First-principles data

crystal & space group & system & theory & remark & result \\
\hline
CrIr3 & Pm-3m & - & WC & - & net spin moment 0.28 μB/atom \\
Zr4NbN4 & I4/m & - & MACE-MPA-0 (machine-learned potential) & - & wavenumber of the lowest-lying optical phonon at the Brillouin zone centre (negative if imaginary) 103.5 cm⁻¹ \\
ordered Cd$_{0.8}$Zn$_{0.2}$Se & I$\bar{4}$ & biaxial ε$_∥$ = -3.6%, (001) plane & r²SCAN & - & m$_e$* 0.10 m_e \\
IrPt5 & C2/m & at 16 GPa & GGA-PBEsol & - & cell volume per atom 14.2 Å³/atom \\
C$_4$N$_5$S$_3$ & P$\bar{1}$ & at p = 2 GPa & HSE06+D3(BJ) & - & mean density of states in a window of roughly ±0.4 eV centred on E$_F$ 0.129 states/eV per atom \\
V$_2$WN$_3$ & P3 & biaxial ε$_∥$ = +1%, (0001) plane & CHGNet 0.3.0 (machine-learned potential) & - & cell volume per atom 10.0 Å³/atom \\
Sb$_4$Ta$_2$O$_{11}$ & P$\bar{1}$ & - & mBJ & doubtful & m$_e$* 1.09 m_e \\
Sr3V2O8 & C2 & +0.8% biaxial strain in the (001) plane & GGA-PBEsol & doubtful & hole eff. mass (directional harmonic avg.) 3.454 m_e \\
ScSnH$_5$ & Immm & - & r²SCAN & - & calculated band gap 0.00 eV \\
ordered PbZn$_2$S$_{0.5}$Se$_{2.5}$ & Cm & - & HSE & - & volumetric mass density 5.707 g/cm^3; nearest-neighbor distance averaged over all atoms 2.499 angstrom; unit-cell parameter a 13.40 angstrom; lattice parameter b 4.102 angstrom; length of lattice vector c 12.31 angstrom; angle between the a and c axes of the conventional cell 108.5 deg \\
ordered Cd$_{0.5}$Hg$_{0.5}$S$_{0.25}$Te$_{0.75}$ & P3m1 & - & HSE & - & formation enthalpy -0.41 eV atom⁻¹ \\
Cd$_3$HfRh$_8$ & P3m1 & - & r²SCAN & - & cell volume per atom 16.1 Å³/atom \\